According to HSE06 on r2SCAN geometries, an O atom (bonded to 1 In, 2 Ga and 1 Zn; 2.80 Å from the defect) at an O vacancy holding two H (charge +2; as one H on metal and a hydroxyl; the missing O was bonded to 1 Ga and 3 Zn; nearest metals Ga at 1.7 Å, Zn at 2.1 Å, Zn at 2.2 Å, Zn at 2.7 Å and Ga at 3.0 Å) in amorphous In-Ga-Zn oxide (In:Ga:Zn = 1:3:2) (remark: such values missed their lab check; a learned potential made the glass; includes a lasting rearrangement of the glass) has a C_Q (e²qQ/h) of ¹⁷O of 2.58 MHz.

At the rev-vdW-DF2 level, the reaction Al(CH3)3Cl* → Al(CH3)3* + Cl* on Al-terminated RuAl(100) (remark: this method missed its lab check; an adsorbate has partly split) shows an activation energy from the adsorbed reactant of 0.04 eV.

According to ωB97M-V//ωB97X-D3(BJ), the gas-phase dissociation SiCl2(OMe2) → SiCl(OMe2) + Cl (remark: not checked against measurements) has a BDE at 0 K of 4.54 eV.

At the r2SCAN ΔSCF on r2SCAN+rVV10 geometries level, a surface Al atom (bonded to 6 Ni and 2 Al, and to O of the adsorbate; 0.2 Å above the adsorbate-free surface's top heavy atom) beside intact adsorbed iPrOH on clean NiAl(110) (adsorption density 1.08 nm⁻²) (remark: its lab check passed, but had no case like this) shows a ΔBE(Al 2p3/2) vs. the substrate peak of 0.42 eV, an initial-state component of the Al 2p3/2 binding energy shift with respect to the substrate line of 0.50 eV and a core-hole screening contribution to the Al 2p3/2 BE shift relative to the substrate signal of -0.08 eV.